{"formula": "RbPbAsO4", "sg": "P21/m", "xc": "r2SCAN", "depth of the self-trapped hole's level [eV]": 1.70, "hole self-trapping energy [eV]": 0.686}
{"formula": "Sr2CaMoO6", "sg": "P21/c", "xc": "r2SCAN", "depth of the self-trapped hole's level [eV]": 2.14, "hole self-trapping energy [eV]": 0.884}
{"formula": "Bi6MoO12", "sg": "R-3", "xc": "r2SCAN", "depth of the self-trapped hole's level [eV]": 1.15, "hole self-trapping energy [eV]": 0.31}
{"formula": "KTl(CN)4 (potassium tetracyanothallate(III))", "sg": "I4_1/a", "xc": "r2SCAN", "depth of the self-trapped hole's level [eV]": 5.44, "hole self-trapping energy [eV]": 2.15}